Q: What does rev-vdW-DF2 give for an ordered monolayer of the alcohol C18H38O (R-OH → RO* + H*, R = octadecyl, H* on a surface anion) on bare α-Al2O3(0001) (2.56 molecules per nm², 1 per cell) (remark: not checked against measurements)?
A: The reaction energy per molecule relative to the uncoated surface and gas-phase molecules (negative = favorable) is -3.13 eV and the ΔE_rxn per unit area (vs uncoated surface + gas, negative if exothermic) is -8.0 eV/nm².

Q: What does optB88-vdW on rev-vdW-DF2 geometries give for an ordered monolayer of the alcohol C4H10O (R-OH → RO* + H*, R = butyl, H* on a surface anion) on pristine m-HfO2(001) (2.53 molecules per nm², 2 per cell) (remark: not checked against measurements)?
A: The reaction energy per molecule relative to the uncoated surface and gas-phase molecules (negative = favorable) is -2.61 eV.

Q: What does rev-vdW-DF2 give for an ordered monolayer of the thiol C11H24OS (R-SH → RS* + ½ H2, R = 11-hydroxyundecyl) on bare Cu(100) substrate (3.94 molecules per nm², 1 per cell) (remark: not checked against measurements; without the metal adatoms that real thiolates bind)?
A: The reaction energy per molecule relative to the uncoated surface and gas-phase molecules (negative = favorable) is -2.40 eV and the ΔE_rxn per unit area (vs uncoated surface + gas, negative if exothermic) is -9.5 eV/nm².